DFT results

crystal	space group	system	method	remark	result	measured
rhombohedral Ta₂Dy₂Pb₃BaO₁₂	R3	-	r2SCAN meta-GGA	-	formation enthalpy -2.82 eV per atom	-
monoclinic PtAg₂O₃	Cm	temperature: 900, bands: hse06, carriers: electrons, doping: 19	strained cells' levels (r2SCAN, without spin-orbit coupling)	-	electron deformation potential 4.3 eV	-
triclinic WTe₃O₉	P1	-	r2SCAN+rVV10	-	total magnetic moment per atom 0.00 Bohr magnetons per atom	-
BeAl4	I4/m	-	r2SCAN meta-GGA	-	atomic volume 14.6 A^3/atom	-
orthorhombic HfSr₂Te₄	Pbam	-	r2SCAN+rVV10	-	computed bandgap energy 0.66 eV	-
monoclinic SnPt₂O₆	C2/m	-	HSE06 hybrid DFT	-	formation enthalpy -0.85 eV per atom	-
tetragonal In₃CuPd₂Ti₃Li₂	I-4m2	-	HSEsol	-	total magnetic moment per atom 0.00 Bohr magnetons per atom	-
tetragonal NbTi₄N₅	I4/m	-	linear response in r2SCAN	-	λ 0.86	-
orthorhombic Ir₃ScB	Pbam	-	Meep, on r2SCAN	-	wire-grid polarizer extinction ratio at 365 nm 36.9 dB; transmission of the wire grid at 365 nm 65 %	-
hexagonal Ta₂CP	P6₃/mmc	(10-10) facet	r2SCAN meta-GGA	-	γ_surf 1.98 J/m2	-
tetragonal ZnK₂SiTe₄	I-42m	-	r2SCAN meta-GGA	-	formation enthalpy -0.74 eV per atom	-
rhombohedral Pd₂Ba₂CsSi₁₅	R3	gap: HSE06, wavelength: 365, period: 100, width: 30, height: 150	Meep, on r2SCAN	-	wire-grid polarizer extinction ratio at 365 nm 43.4 dB; transmission of the wire grid at 365 nm 62 %	-
Li2BiSbSe4	C2	-	r2SCAN+rVV10	-	formation enthalpy -0.76 eV per atom	-
monoclinic NbLa₂LiO₆	P2₁/c	-	r2SCAN meta-GGA	-	total magnetic moment per atom 0.00 Bohr magnetons per atom	-
orthorhombic Cr₃BO₆	Pnma	-	r2SCAN+U	-	computed minimum direct energy gap 2.71 eV	-
trigonal Pt₃Y₂LaSb₃	P3m1	-	r2SCAN with the gap of HSE06, with independent particles	-	extinction coefficient k of the film at 365 nm 2.12; film RI at 365 nm 2.56	-
monoclinic ReGe₂	C2/m	-	r2SCAN meta-GGA	-	G 104 GPa; modulus of elasticity 259 GPa	-
monoclinic Sr₂Hf₂O₂F₁₀	C2/m	-	r2SCAN+rVV10	-	atomic volume 13.1 A^3/atom	-
orthorhombic W₃Ti	Immm	(114) facet	r2SCAN meta-GGA	-	workfunction 4.28 eV	-
orthorhombic BiTlS₄	Ibca	-	HSE06 hybrid DFT	-	computed minimum direct energy gap 1.51 eV	-
cubic ordered Sn₀.₅Si₀.₅	F-43m	carriers: electrons	a model fitted to full electron-phonon transport (PBEsol, on bands fitted to HSE06's, with spin-orbit coupling)	not converged	highest direction-averaged electron power factor (PF), modelled by a fit to full matrix elements 82 μW/(cm K²)	-
trigonal Sn₃AgLa₂	P3m1	-	r2SCAN meta-GGA	-	total magnetic moment per atom 0.00 Bohr magnetons per atom	-
monoclinic ordered ZnI₂.₅Cl₀.₅	P2₁/m	(001) facet	r2SCAN meta-GGA	-	valence band maximum below the vacuum level 5.90 eV	-
tetragonal SrBeC₂N₄	I4/mcm	-	r2SCANh	-	atomic volume 12.3 A^3/atom	-
orthorhombic Cd₂BaSb₂	Pnma	-	r2SCAN meta-GGA	-	Debye sound velocity 1.87 km/s; maximum sound velocity over all directions 3.55 km/s; min. single-crystal sound speed (all directions) 1.55 km/s; polycrystalline specific acoustic impedance ρv_L 19.6 MRayl; Cahill–Watson–Pohl κ_L,min at room temperature 0.35 W m-1 K-1	-
Y2O2S	P63/mmc	-	HSE06 hybrid DFT	-	computed minimum direct energy gap 4.11 eV; density 4.90 g/cm³; formation energy ΔE_cp relative to the most competing phases 11 meV atom⁻¹	Y2O2S (P-3m1): density 4.9 g/cm³ (Tb-activated phosphor)
Ra2Pb	Fm-3m	-	HSE06 hybrid DFT	-	total magnetic moment per atom 0.00 Bohr magnetons per atom	-
C36 MgZn2	P63/mmc	-	r2SCAN meta-GGA	-	atomic volume 16.0 A^3/atom	-
HfZrS6	Pm	-	DD-r2SCANH with spin-orbit coupling	-	computed bandgap energy 2.26 eV	-
trigonal Sn₃TeS₅	P31m	(0001) facet	r2SCAN+rVV10	-	γ_surf 0.14 J/m2	-
YVH6	C2/m	-	HSE06 hybrid DFT	-	computed bandgap energy 0.00 eV	-
orthorhombic ThC₂N₄	Fddd	-	r2SCAN meta-GGA	-	bulk elastic modulus 123 GPa	-